Computed values

* SnNb₂Se₆, atomically thin sheet: GGA-PBEsol (remark: doubtful) electronic density of states near the Fermi level (within about 0.2 eV) 0.324 states/eV per atom
* Sr₂IrO₂S₂ (Imm2, No. 44): r²SCAN electronic density of states near the Fermi level (within about 0.2 eV) 0.262 states/eV per atom, spin polarization near the Fermi level -66.68 %, highest spin magnetic moment among all atomic sites 0.569 μB
* AlVAs₂I₂ (Cm, No. 8): vdW-DF-cx electronic density of states near the Fermi level (within about 0.2 eV) 0.342 states/eV per atom, spin polarization near the Fermi level 19.58 %, highest spin magnetic moment among all atomic sites 0.848 μB
* CoCu₂Ti (P4mm, No. 99): WC (remark: doubtful) electronic density of states near the Fermi level (within about 0.2 eV) 0.557 states/eV per atom
* Cu₂NF (P4̄m2, No. 115), -1.6% biaxial strain in the (001) plane: PBEsol+D3 electronic density of states near the Fermi level (within about 0.2 eV) 0.327 states/eV per atom, mean Fermi velocity ⟨vF⟩ 3.471 10⁵ m/s
* NbMoS₄ (P6̄m2, No. 187), -0.5% uniaxial strain along [1-100]: LDA electronic density of states near the Fermi level (within about 0.2 eV) 0.423 states/eV per atom
* HfZrSe3Te (P3m1), -1.5% biaxial strain in the (0001) plane: MS2 electronic density of states near the Fermi level (within about 0.2 eV) 0.185 states/eV per atom
* TiVS4 (P-3m1): LDA (VWN) electronic density of states near the Fermi level (within about 0.2 eV) 0.564 states/eV per atom, spin polarization near the Fermi level 3.45 %, highest spin magnetic moment among all atomic sites 0.230 μB
* titanium(III) nitride (Fm3̄m, No. 225), on the lattice of ZrN: PW91 electronic density of states near the Fermi level (within about 0.2 eV) 0.589 states/eV per atom, mean Fermi velocity ⟨vF⟩ 5.425 10⁵ m/s
* IrAsI, atomically thin sheet, +3% biaxial strain in its plane: r²SCAN electronic density of states near the Fermi level (within about 0.2 eV) 0.719 states/eV per atom
* VTi₃Si₂Ge₂ (Pm, No. 6), +2.4% biaxial strain in the (010) plane: LAK electronic density of states near the Fermi level (within about 0.2 eV) 0.494 states/eV per atom
* ZrS (P4/nmm): LDA electronic density of states near the Fermi level (within about 0.2 eV) 0.573 states/eV per atom, mean Fermi velocity ⟨vF⟩ 5.973 10⁵ m/s
* MgHg₂N₂ (P3̄m1, No. 164): RPBE electronic density of states near the Fermi level (within about 0.2 eV) 0.449 states/eV per atom
* titanium monosilicide (Cmmm, No. 65), +1.5% biaxial strain in the (001) plane: r²SCAN electronic density of states near the Fermi level (within about 0.2 eV) 0.528 states/eV per atom, energy relative to the unstrained structure 4.522 meV per atom, average in-plane stress (tensile positive) 3.319 GPa
* SnSi4Ge5 (R3m), -2.25% biaxial strain in the (0001) plane: GGA-PBEsol electronic density of states near the Fermi level (within about 0.2 eV) 0.098 states/eV per atom, energy relative to the unstrained structure 12.26 meV per atom, average in-plane stress (tensile positive) -3.783 GPa
* TaTiRu₃Co₃ (P4mm, No. 99), -3% biaxial strain in the (001) plane: LDA electronic density of states near the Fermi level (within about 0.2 eV) 1.176 states/eV per atom
* LaNiLi (P6̄2m, No. 189), -3.6% uniaxial strain along [0001]: PBE+SOC electronic density of states near the Fermi level (within about 0.2 eV) 0.638 states/eV per atom
* ThRu2Ge2 (I4/mmm): r²SCAN electronic density of states near the Fermi level (within about 0.2 eV) 0.440 states/eV per atom, Voigt–Reuss–Hill shear modulus 77.70 GPa, Young's modulus (Voigt–Reuss–Hill average) 201.1 GPa, elastic stiffness c11 254.1 GPa, elastic stiffness c12 143.5 GPa, elastic stiffness c13 105.6 GPa
* Mn2SSe (P-6m2), +2% uniaxial strain along [1-100], other dimensions held: GGA-PBE (remark: doubtful) electronic density of states near the Fermi level (within about 0.2 eV) 0.170 states/eV per atom, mean Fermi velocity ⟨vF⟩ 2.918 10⁵ m/s
* Rh₂CuAl₂ (P3m1, No. 156): GGA-PBE electronic density of states near the Fermi level (within about 0.2 eV) 0.371 states/eV per atom
* AuTlTe₂ (I4̄m2, No. 119), -0.75% biaxial strain in the (001) plane: r²SCAN electronic density of states near the Fermi level (within about 0.2 eV) 0.541 states/eV per atom, mean Fermi velocity ⟨vF⟩ 5.876 10⁵ m/s, energy relative to the unstrained structure 0.273 meV per atom, average in-plane stress (tensile positive) -0.263 GPa
* LaNiAl3 (I4mm): revPBE electronic density of states near the Fermi level (within about 0.2 eV) 0.557 states/eV per atom
* Cu₂In₃ (C2/m, No. 12), at 7.5 GPa: r²SCAN electronic density of states near the Fermi level (within about 0.2 eV) 0.312 states/eV per atom
* CuSnO₂ (P4mm, No. 99): r2SCAN+rVV10 electronic density of states near the Fermi level (within about 0.2 eV) 0.335 states/eV per atom, mean Fermi velocity ⟨vF⟩ 4.001 10⁵ m/s